{"formula": "MoBiO4", "sg": "Pnc2", "xc": "LDA", "average DOS within approximately ±0.4 eV of the Fermi level [states/eV per atom]": 0.417, "degree of spin polarisation around EF [%]": 17.74, "largest local magnetic moment (spin contribution) [Bohr magnetons]": 0.705}
{"formula": "TaW2B4(010) slab", "sg": "Immm", "case": "t_film = 8.0 Å", "xc": "HSE06", "average DOS within approximately ±0.2 eV of the Fermi level [states/eV per atom]": 0.308}